Simulation summary

| Crystal | System | Functional | Remark | Result |
|---|---|---|---|---|
| subsurface H interstitial at the Si-terminated (112) surface of tetragonal MoSi2 | 1.2 H atoms/nm², most stable site up to 2.15 Å deep | r2SCAN+rVV10 on rescaled rev-vdW-DF2 geometries | the same calculation in rev-vdW-DF2 missed its lab check on pure metals | E_abs = E(host + H) − E(host) − ½ E(H2, gas) 0.72 eV; energy relative to adsorbed H 1.36 eV |
| subsurface O_i in Nb(110) | 1.6 O atoms/nm², most stable site up to 2.15 Å deep | BEEF-vdW on rescaled rev-vdW-DF2 geometries | the same calculation in rev-vdW-DF2 missed its lab check on pure metals | reaction energy for H2O(g) → O(absorbed) + H2(g) (negative if exothermic) -0.77 eV; energy relative to adsorbed O 1.61 eV |
| interstitial C impurity in the subsurface of Mo(321) (stepped) | 1.8 C atoms/nm², most stable site 2.15 to 4.3 Å deep | rev-vdW-DF2 | this method missed its lab check on pure metals | absorption energy (C referenced to gas-phase CH4 − 2 H2, negative = exothermic) 2.22 eV; energy relative to adsorbed C 1.23 eV |
| interstitially dissolved P in the subsurface region of Al3Sc(111) terminated by Al and Sc | 1.1 P atoms/nm², most stable site 2.15 to 4.3 Å deep | rev-vdW-DF2 | this method missed its lab check on pure metals; a host atom moved far off its site; metastable, as a structure with a displaced host atom lies over 1 eV lower | solution energy of phosphorus with respect to gaseous PH3 less 3/2 H2 (exothermic negative) 0.97 eV; energy relative to adsorbed P 2.33 eV |
| interstitially dissolved H in the subsurface region of NiSi(010) terminated by Ni and Si | axes b < a < c, 1.7 H atoms/nm², most stable site 2.15 to 4.3 Å deep | rev-vdW-DF2 | this method missed its lab check on pure metals | E_abs = E(host + H) − E(host) − ½ E(H2, gas) 0.93 eV; energy relative to adsorbed H 1.34 eV |
| interstitially dissolved H in the subsurface region of NiAl(110) terminated by Al and Ni | 1.4 H atoms/nm², most stable site up to 2.15 Å deep | BEEF-vdW on rescaled rev-vdW-DF2 geometries | the same calculation in rev-vdW-DF2 missed its lab check on pure metals | E_abs = E(host + H) − E(host) − ½ E(H2, gas) 0.80 eV; energy relative to adsorbed H 0.96 eV |
| subsurface C_i in Rh(110) | 1.6 C atoms/nm², most stable site 2.15 to 4.3 Å deep | rev-vdW-DF2 | this method missed its lab check on pure metals | absorption energy (C referenced to gas-phase CH4 − 2 H2, negative = exothermic) 2.12 eV; energy relative to adsorbed C 1.00 eV |
| subsurface C_i in Ta(110) | 1.6 C atoms/nm², most stable site 2.15 to 4.3 Å deep | r2SCAN+rVV10 on rescaled rev-vdW-DF2 geometries | the same calculation in rev-vdW-DF2 missed its lab check on pure metals | absorption energy (C referenced to gas-phase CH4 − 2 H2, negative = exothermic) 0.02 eV; energy relative to adsorbed C 0.05 eV |
| subsurface interstitial C under the Si-terminated NiSi2(111) surface | 2.0 C atoms/nm², most stable site 2.58 to 5.16 Å deep | RPBE on rescaled rev-vdW-DF2 geometries | the same calculation in rev-vdW-DF2 missed its lab check on pure metals; a whole plane shifted sideways, so it may depend on the slab's size | absorption energy (C referenced to gas-phase CH4 − 2 H2, negative = exothermic) 4.60 eV; energy relative to adsorbed C 0.96 eV |
| subsurface H_i in Pd(111) | 1.7 H atoms/nm², most stable site 2.15 to 4.3 Å deep | rev-vdW-DF2 | this method missed its lab check on pure metals | E_abs = E(host + H) − E(host) − ½ E(H2, gas) -0.03 eV; energy relative to adsorbed H 0.54 eV |
| subsurface H_i in Cu(110) | 1.8 H atoms/nm², most stable site up to 2.15 Å deep | RPBE on rescaled rev-vdW-DF2 geometries | the same calculation in rev-vdW-DF2 missed its lab check on pure metals | E_abs = E(host + H) − E(host) − ½ E(H2, gas) 0.54 eV; energy relative to adsorbed H 0.49 eV |
| interstitial C in the subsurface of Al-terminated θ-CuAl2(001) | 1.4 C atoms/nm², most stable site 2.15 to 4.3 Å deep | r2SCAN+rVV10 on rescaled rev-vdW-DF2 geometries | the same calculation in rev-vdW-DF2 missed its lab check on pure metals | absorption energy (C referenced to gas-phase CH4 − 2 H2, negative = exothermic) 2.69 eV; energy relative to adsorbed C 0.50 eV |
| subsurface interstitial F under the Al(111) surface | 2.0 F atoms/nm², most stable site up to 2.15 Å deep | BEEF-vdW on rescaled rev-vdW-DF2 geometries | the same calculation in rev-vdW-DF2 missed its lab check on pure metals | energy of absorption per F atom from HF gas, releasing ½ H2 gas (negative for exothermic uptake) 0.27 eV |
| subsurface N_i in Ir(100) | 1.7 N atoms/nm², most stable site up to 2.15 Å deep | RPBE on rescaled rev-vdW-DF2 geometries | the same calculation in rev-vdW-DF2 missed its lab check on pure metals; the real surface reconstructs, unlike this one | solution energy of nitrogen with respect to gaseous NH3 less 3/2 H2 (exothermic negative) 3.29 eV; energy relative to adsorbed N 2.21 eV |
| interstitially dissolved O in the subsurface region of CoAl(110) terminated by Al and Co | 1.5 O atoms/nm², most stable site 2.15 to 4.3 Å deep | rev-vdW-DF2 | this method missed its lab check on pure metals | reaction energy for H2O(g) → O(absorbed) + H2(g) (negative if exothermic) 1.91 eV; energy relative to adsorbed O 2.74 eV |
| subsurface N_i in Al3Ta(110) (Al termination) | 1.4 N atoms/nm², most stable site 2.15 to 4.3 Å deep | r2SCAN+rVV10 on rescaled rev-vdW-DF2 geometries | the same calculation in rev-vdW-DF2 missed its lab check on pure metals | solution energy of nitrogen with respect to gaseous NH3 less 3/2 H2 (exothermic negative) 1.37 eV; energy relative to adsorbed N 1.26 eV |
| subsurface interstitial P under the Al-terminated RuAl(100) surface | 1.4 P atoms/nm², most stable site 2.15 to 4.3 Å deep | r2SCAN+rVV10 on rescaled rev-vdW-DF2 geometries | the same calculation in rev-vdW-DF2 missed its lab check on pure metals; metastable, as a structure with a displaced host atom lies over 1 eV lower | solution energy of phosphorus with respect to gaseous PH3 less 3/2 H2 (exothermic negative) 2.86 eV; energy relative to adsorbed P 4.24 eV |
| subsurface O_i in Ru(0001) | 1.7 O atoms/nm², most stable site up to 2.15 Å deep | RPBE on rescaled rev-vdW-DF2 geometries | the same calculation in rev-vdW-DF2 missed its lab check on pure metals | reaction energy for H2O(g) → O(absorbed) + H2(g) (negative if exothermic) 3.45 eV; energy relative to adsorbed O 3.69 eV |
| subsurface interstitial Cl under the Al/Ir-terminated IrAl(110) surface | 2.0 Cl atoms/nm², most stable site 2.15 to 4.3 Å deep | r2SCAN+rVV10 on rescaled rev-vdW-DF2 geometries | the same calculation in rev-vdW-DF2 missed its lab check on pure metals; a whole plane shifted sideways, so it may depend on the slab's size | energy of absorption per Cl atom from HCl gas, releasing ½ H2 gas (negative for exothermic uptake) 8.50 eV; energy relative to adsorbed Cl 9.49 eV |
| subsurface H_i in Pt(111) | 2.1 H atoms/nm², most stable site up to 2.15 Å deep | RPBE on rescaled rev-vdW-DF2 geometries | the same calculation in rev-vdW-DF2 missed its lab check on pure metals | E_abs = E(host + H) − E(host) − ½ E(H2, gas) 0.42 eV; energy relative to adsorbed H 0.77 eV |
| subsurface O_i in IrSi(011) (Si termination) | axes b < a < c, 1.3 O atoms/nm², most stable site up to 2.15 Å deep | r2SCAN+rVV10 on rescaled rev-vdW-DF2 geometries | the same calculation in rev-vdW-DF2 missed its lab check on pure metals | reaction energy for H2O(g) → O(absorbed) + H2(g) (negative if exothermic) 1.94 eV; energy relative to adsorbed O 1.92 eV |
| subsurface C_i in W(110) | 1.8 C atoms/nm², most stable site up to 2.15 Å deep | RPBE on rescaled rev-vdW-DF2 geometries | the same calculation in rev-vdW-DF2 missed its lab check on pure metals | absorption energy (C referenced to gas-phase CH4 − 2 H2, negative = exothermic) 2.47 eV; energy relative to adsorbed C 1.32 eV |
| subsurface H_i in Mo3Si(110) (Si termination) | 1.5 H atoms/nm², most stable site up to 2.15 Å deep | r2SCAN+rVV10 on rescaled rev-vdW-DF2 geometries | the same calculation in rev-vdW-DF2 missed its lab check on pure metals | E_abs = E(host + H) − E(host) − ½ E(H2, gas) 0.71 eV; energy relative to adsorbed H 0.79 eV |
| subsurface interstitial B under the Ru/Si-terminated CsCl-type RuSi(110) surface | 1.4 B atoms/nm², most stable site up to 2.15 Å deep | BEEF-vdW on rescaled rev-vdW-DF2 geometries | the same calculation in rev-vdW-DF2 missed its lab check on pure metals; a host atom moved far off its site | solution energy of boron with respect to gaseous BH3 less 3/2 H2 (exothermic negative) 0.32 eV; energy relative to adsorbed B 0.19 eV |
| subsurface interstitial O under the Al-terminated γ-TiAl(110) surface | indices of the four-atom cell, 1.5 O atoms/nm², most stable site 2.15 to 5 Å deep | BEEF-vdW on rescaled rev-vdW-DF2 geometries | the same calculation in rev-vdW-DF2 missed its lab check on pure metals | reaction energy for H2O(g) → O(absorbed) + H2(g) (negative if exothermic) -0.89 eV; energy relative to adsorbed O 0.97 eV |